First-principles data

Crystal, Space group, Method, Remark, Result
PtMgO2, R-3m, DFT-LDA, doubtful, density of electronic states g(E) within roughly 0.2 eV on either side of the Fermi level 0.770 states/eV per atom; average electron speed at the Fermi level 2.532 10⁵ m/s
NbWO4, Cmmm, DFT (PBEsol), -, density of electronic states g(E) within roughly 0.2 eV on either side of the Fermi level 0.483 states/eV per atom